Computed values

- one Sr atom on suspended single-layer 1T-PtSe2 with a closest-spaced pair of V_Se, one per face, at its landing site: r²SCAN+rVV10 (remark: this method missed its lab check) out-of-plane distance from the centre plane of the sheet 2.12 Å
- amorphous In-Zn oxide (In:Zn = 1:2), O atom (bonded to 2 In and 2 Zn; 3.64 Å from the defect) at interstitial H (charge -1; as a hydroxyl; nearest metals Zn at 2.2 Å, Zn at 2.2 Å, Zn at 2.6 Å, In at 2.7 Å and In at 2.9 Å): r2SCAN (remark: such values missed their lab check; a learned potential made the glass; it may ionize in a larger cell; metals trap two of the electrons, and in HSE06 such forms are almost never as stable as charge +1) ¹⁷O quadrupolar coupling constant C_Q 2.73 MHz, EFG asymmetry parameter η 0.23
- CHCCHC(ads) on RuAl(110) with Al/Ru termination: rev-vdW-DF2 (remark: this method missed its lab check) reaction energy of formation from gaseous CH4 and gaseous H2 4.58 eV
- amorphous InGaZnO_x (In/Ga/Zn molar ratio 1/3/6), O atom (neighbours Zn at 1.90 Å (which has 4 O), Zn at 1.97 Å (4 O), In at 2.11 Å (6 O)), pristine structure from quench run 8, 1 eV line broadening, absolute energy scale set by the measured peak of ZnO: r²SCAN with half a core hole (remark: not checked against measurements; a learned potential made the glass) O K-edge absorption cross section at the 1st of 2 peaks 1.05 Mb, O K-edge XANES peak height (absolute cross section, 2nd of 2 peaks) 0.95 Mb
- wurtzite AlN, complex of a carbon substitutional on nitrogen and the hydrogen interstitial, C1-symmetric defect with net charge +4: HSE06 at r²SCAN's lattice (remark: the structure may be metastable in r2SCAN) length of the defect's H-C bond 1.078 Å
- ordered AlSb0.5As0.5 (No. 115), silicon interstitial, ordered alloy, chemical potentials referenced to the elemental phases: r²SCAN+rVV10 with HSE06 band edges (remark: a lower state may be missing; not checked against measurements) E_form (E_F at midgap) 2.81 eV, lowest-formation-energy charge state at midgap 2 e
- W2C (No. 162), manganese substitutional on tungsten: RPBE on r²SCAN geometries (remark: not checked against measurements) Mn impurity formation energy, referenced to bulk Mn and bulk W -0.02 eV
- zinc-blende GaP (F-43m), Sn on P's site, charge +1, spin 1, about C3v symmetry, nucleus: Ga with 3 P at 2.32 to 2.34 Å and 1 Sn at 2.64 Å, 2.64 Å from the atom with the most spin, mean of 3 alike: HSE06 (remark: the ground state is unsure; the isotropic part lacks core polarization) ⁶⁹Ga principal hyperfine coupling constant (smallest in magnitude) -25.2 MHz, middle principal value of A(⁶⁹Ga) by magnitude -25.4 MHz, ⁶⁹Ga A-tensor eigenvalue of largest magnitude 45.7 MHz
- monoclinic HfO2 (P21/c), Ba on Hf's site next to a vacancy of O, on the O site with 3 Hf neighbours at a mean 2.08 Å, net spin 1 μB at charge +1 and 0 μB at charge 0: DD-r²SCAN (remark: one charge is never the lowest (negative U); the host also self-traps holes; from an extrapolated curve; such barriers missed their lab check, and real ones can be far lower) hole capture barrier E_b (classical, CCD, initial charge state q = 0) 0.00 eV, non-radiative hole-capture barrier by Marcus theory, starting from charge state 0 0.00 eV
- bare p(2×2) buckled-dimer (100) surface of silicon modified by adding 0.8 HBr per square nanometer, recoil ejection of SiBr from the surface, recoil group: whole SiBr, direction: outward normal, Si-Si bonds to surface: 3, depth of group's Si below highest atom: 2.09 Å, cell: 1.18 nm², temperature: 0 K: r2SCAN mean silicon-silicon bond length to the surface before the kick 2.38 Å, Si-Br bond length within the group before the kick 2.25 Å, net Bader charge on the group before the kick -0.18 e
- interstitial H near the interface of SiO2 on Si0.5Ge0.5(001) strained to Si, on the a-SiO2 side, 1.1 Å from interface 2, bonds to Si: 2 at charge +1, 1 at charge -1: HSE06 (remark: one site in one model; its rebonding leaves an atom further out short of a bond; this method missed its lab check) one third of the trace of the 73Ge hyperfine tensor A, atom with the most spin, charge state 0 -97.4 MHz
- amorphous InGaZnO_x (In/Ga/Zn molar ratio 5/1/3), Zn atom (bonded to 4 O; 3.76 Å from the defect) at an O vacancy holding one H (charge -1; as H on metal; the missing O was bonded to 3 In and 1 Zn; nearest metals In at 2.0 Å, In at 2.0 Å, Zn at 2.3 Å, In at 2.5 Å and In at 3.7 Å): LAK on r²SCAN geometries (remark: such values missed their lab check; a learned potential made the glass; it may ionize in a larger cell; metals trap two of the electrons, and in HSE06 such forms are almost never as stable as charge +1) zinc-67 quadrupolar coupling C_Q 19.1 MHz